{"formula": "Cd2VO3(PO4)", "sg": "#8", "xc": "B3LYP", "formation energy [eV/atom]": -2.1}